Formula	Symmetry	Theory	Average volume per atom [Å3/atom]
CaCo2P2	I4/mmm	DFT-PBE	14